Q: What does PBEsol on r2SCAN+rVV10 geometries give for a free-standing (001) film of 8 cation layers cut from polar orthorhombic (Pca21) HfO2 (polar axis c, with 2 H2O taken up on each face per 26 Å² cell, faces named by its polarization as cut) (remark: not checked against measurements; the film left that phase as it relaxed, and what it became depends on the search; sensitive to the arrangement of H)?
A: The vacuum level at the polarization's positive face minus that at its negative face is -0.45 eV.

Q: What does HSE06 on r2SCAN+rVV10 geometries give for an unsupported (011) nanosheet comprising 8 cationic layers of orthorhombic Pca21-Hf0.5Zr0.5O2 (polar axis c, Hf and Zr in alternate planes, at +1.5% biaxial strain, with 1 × (OH⁻ added on the positive face and H⁺ added on the negative face) per 39 Å² cell) (remark: not checked against measurements; sensitive to the arrangement of H)?
A: The vacuum level at the polarization's positive face minus that at its negative face is 1.63 eV.